Simulation summary

## PrLaGeCl2 (space group #156)
r2SCAN+rVV10 results
energy spacing of the two uppermost valence bands: 0.00 eV

## intermetallic ZrPd2Bi (space group #123)
r²SCAN results
N(EF) including spin-orbit coupling: 0.33 per eV per atom

## Cs2LaNdSe4 (cesium lanthanum neodymium selenide) (space group #10)
r2SCAN+rVV10 shifted to the HSE06 gap results
refractive index extrapolated to infinite wavelength: 2.26
high-frequency relative permittivity: 5.12
index of refraction at 589 nm: 2.42
Δn (long-wavelength limit): 0.090
589 nm birefringence: 0.126
E_onset (direct absorption, α = 1/μm): 3.08 eV

## LaMn3Ge2 (lanthanum manganese germanide) (space group #194)
r²SCAN results
DOS at the Fermi level: 0.63 per eV per atom